DFT results

Zr2SeTe3 (space group P3m1, #156), neutral Vac_Te center (site 1 of 3), 24-atom cell, from the pure elements
functional: PBE+D3(BJ)
formation enthalpy: 2.0 eV

Ba2ZrTiO6 (space group Pmm2), V substituting for Ti, 1 in 4
functional: PBEsol
substitution energy: 2.5 eV

Zn2CdMgO4(010) surface (space group Amm2, #38), 7.8 Å film
functional: PBEsol
E_vac − E_CBM: 5.5 eV

Pt3Se4Te2 (space group P3m1, #156), two-dimensional crystal, 2 layers
functional: LDA
remark: doubtful
mean density of states in a window of roughly ±0.2 eV centred on EF: 0.285 states/eV per atom